DFT results

crystal & symmetry & functional & remark & bulk modulus B$_0$ [GPa] \\
\hline
MgCu$_2$SnTe$_4$ & P$\bar{4}$2m, no. 111 & DFT (PBEsol) & - & 49 \\
Zn$_3$HgSe$_2$Te$_2$ & Amm2, no. 38 & DFT (PBEsol) & - & 53 \\
Li$_4$HfTi$_3$Rh$_4$Pb$_4$ & P$\bar{4}$3m, no. 215 & MACE-MPA-0+D3(BJ) (machine-learned potential) & - & 146 \\
YZrB$_4$ & P6/mmm, no. 191 & DFT (PBEsol) & - & 208 \\
Mg$_4$Hf$_4$SbAs$_3$ & Amm2, no. 38 & PET-OMat-S (machine-learned potential) & - & 69 \\
CrRh & Cmmm, no. 65 & MACE-MPA-0 (machine-learned potential) & - & 205 \\
Ti$_2$VMoC$_4$ & R3m, no. 160 & MACE-MPA-0 (machine-learned potential) & - & 304 \\
Nb$_2$Pt & I4/mcm, no. 140 & DFT (PBEsol) & - & 228 \\
TiVS$_3$ & P2$_1$/m, no. 11 & MACE-MPA-0 (machine-learned potential) & - & 72 \\
CoPt$_3$Ni$_2$ & Cmmm, no. 65 & DFT (PBEsol) & - & 253 \\
Ni$_3$Al$_2$ZnGa & C2/m, no. 12 & MACE-MPA-0 (machine-learned potential) & - & 133 \\
MnPdS$_2$ & R$\bar{3}$m, no. 166 & DFT (PBEsol) & doubtful: it relaxed to a cell whose proportions differ from the given one's by over 8% & 104 \\
Ag$_2$GeS$_3$ & Cc, no. 9 & DFT (PBEsol) & - & 62 \\
CsMgBi & P4/nmm & DFT (PBEsol) & - & 17 \\
Ni$_5$PtAl$_2$ & I4/mmm, no. 139 & PET-OMat-S (machine-learned potential) & - & 189 \\
CaPd$_2$InGa & P4/nmm, no. 129 & PET-OMat-S (machine-learned potential) & - & 75 \\